Computed values

DFT (PBEsol) gives Pt3SnTe8 (P-3m1) an average volume per atom of 25.4 A^3/atom.